DFT results

At the r²SCAN+rVV10 level, the SrPd5 (30-31) surface in P6/mmm, No. 191 shows an E_vac − EF of 4.13 eV.
At the r²SCAN level, a (10-14)-oriented surface of pyrophanite (MnTiO3) in R-3, No. 148 shows a surface energy γ of 0.95 J m⁻².
At the G0W0 from r²SCAN level, phoenicochroite (Pb2CrO5) (remark: or more) shows a G0W0 hole effective mass along the heaviest direction of 50 m0.
At the r²SCAN level, NaRuO4 in I41/a shows a maximum magnetic moment on an individual atom of 0.35 μB and a net magnetization of 0.00 T.